First-principles data

GdAg3Br6 (C2, No. 5) was studied in r2SCAN+rVV10, where its magnetization M equals 0.70 μB per atom. Within r2SCAN+U+rVV10, TlRhVCl6 (P312, No. 149) is found to have a magnetization M of 0.33 μB per atom. K2MnSnF6 (R-3) was studied in r2SCAN+U, where its magnetization M equals 0.00 μB per atom. Fe2GaO2(BO3) (Pbam, No. 55) was studied in r2SCAN+U, where its magnetization M equals 0.44 μB per atom. Ni5V(PO4)6 (R3, No. 146) was studied in r2SCAN+U, where its magnetization M equals 0.00 μB per atom. Within r2SCAN+U, EuVSiO5 (P-1, No. 2) is found to have a magnetization M of 0.00 μB per atom. Within DFT-r2SCAN, FeCoAl2 (P4/mmm) is found to have a magnetization M of 0.21 μB per atom. Within r2SCAN+U, Cr4(P4O13)(PO4)(P2O7) (P-1, No. 2) is found to have a magnetization M of 0.31 μB per atom. V2Si4O11 (P-1, No. 2) was studied in r2SCAN+U, where its magnetization M equals 0.00 μB per atom. Within r2SCAN+rVV10, MnSb2Se4 (C2/m) is found to have a magnetization M of 0.00 μB per atom. Ni9Al2As (P4/mmm, No. 123) was studied in DFT-r2SCAN, where its magnetization M equals 0.00 μB per atom. Within r2SCAN+U, Rb4CuPu3O12 (P1, No. 1) is found to have a magnetization M of 0.15 μB per atom. Mn2P4O13 (C2221) was studied in r2SCAN+U, where its magnetization M equals 0.00 μB per atom. Within DFT-r2SCAN, Ag7ScF12 (R-3, No. 148) is found to have a magnetization M of 0.10 μB per atom. Sc4ZrAl2 (R-3m, No. 166) was studied in DFT-r2SCAN, where its magnetization M equals 0.00 μB per atom. Within r2SCAN+U, Rb2MnO4 (Pnma) is found to have a magnetization M of 0.14 μB per atom.